Simulation summary

At the r²SCAN+rVV10 level, ZrSiO$_{4}$(100) grown on BAs(111)B shows a work of separation of 0.792 J/m², a shortest distance across of 1.35 Å and an interface dipole of -1.23 eV.
At the r²SCAN+rVV10 with HSE06 band edges level, the Ga$_{2}$AsP(100) [zincblende (110)]/Ge(110) interface shows a valence offset (film less substrate) of -0.755 eV and a conduction offset (film less substrate) of 0.334 eV.
At the r²SCAN+rVV10 with HSE06 band edges level, the BaZrN$_{2}$(001)/Se(10$\bar{1}$0) interface shows a valence offset (film less substrate) of -0.216 eV and a conduction offset (film less substrate) of 0.193 eV.
According to r²SCAN+rVV10, ZnF$_{2}$(100) grown on GaAs(110) has a work of separation of 0.889 J/m², a shortest distance across of 1.91 Å and an interface dipole of 0.173 eV.